compound  symmetry  case  theory  remark  result  observed
Ba2ScIrO6  Fm-3m  neutral Ba interstitial, 30-atom cell  r²SCAN+rVV10  -  density of electronic states g(E) within roughly 0.4 eV on either side of the Fermi level 0.244 states/eV per atom; near-EF spin polarization -72.33 %; net μ_spin per cell 3.997 μ_B; highest spin moment of any atom 0.858 μ_B  -
orthorhombic mercury selenide (HgSe)  Pmn2₁  (100)-oriented surface, thickness t = 15.8 Å  GGA-PBEsol  doubtful: the gap is so narrow that the bands may be crossed or inverted  calculated smallest direct gap 0.119 eV  bulk HgSe (F-43m): band gap 0.0 eV (zero-gap material)
monoclinic BaPt₂InSn intermetallic  P2₁/m  (010)-oriented surface, thickness t = 4.7 Å  HSE  -  calculated bandgap 0.00 eV  -
tetragonal vanadium gallium carbide (V₆Ga₂C)  I4/mmm  (101)-oriented surface, thickness t = 17.6 Å  GGA-PBEsol  -  work function Φ 4.40 eV  -
cubic cobalt indium sulfide (Co₄InS₈)  F4̄3m  (001)-oriented surface, thickness t = 4.8 Å  GGA-PBEsol  -  work function Φ 5.32 eV  -
orthorhombic PbSbO₂I  Cmcm  -  MACE-MPA-0 (machine-learned potential)  -  mean atomic volume 22.8 Å³/atom  -
monoclinic strontium gold rhodium germanide (Sr₃Au₂Rh₂Ge₄)  C2/m  -  r²SCAN  -  unit-cell parameter a 6.127 Å; b 25.65 Å; length of lattice vector c 4.314 Å  -
GaAlS3  Pnma  neutral Al vacancy, 40-atom cell, from the pure elements  PET-OMat-S+D3(BJ) (machine-learned potential)  doubtful: the cell, or its vacuum, may be too small for this result  defect formation enthalpy ΔHf 4.18 eV  -
cubic YGa₃ intermetallic  Pm3̄m  (111)-oriented surface, thickness t = 9.7 Å  WC  doubtful: it includes the strain energy of another functional's geometry  surface energy σ 1.06 J/m²  -
cubic LaScNi₄ intermetallic  F4̄3m  neutral lanthanum-site vacancy, 24-atom cell, chemical potentials of the pure elements  PET-OMat-S (machine-learned potential)  -  defect formation enthalpy ΔHf 0.45 eV  -
monoclinic silver palladium fluoride (Ag₂PdF₄)  P2₁/c  (010)-oriented surface, thickness t = 13.1 Å  OFR2  doubtful: it includes the strain energy of another functional's geometry  surface energy σ 0.47 J/m²  -
Y3PtAl3Ge2  P-62m  neutral Ge vacancy, 27-atom cell, from the pure elements  r²SCAN  -  defect formation enthalpy ΔHf 2.26 eV  -